crystal  space group  system  theory  calculated bandgap [eV]
LuScMn2Ru2Si2Ge2  P2  2 + 2 superlattice  DFT-HSE06  0.00